Simulation summary

HfZr₂N₄ (No. 62) / HSE / calculated bandgap 0.53 eV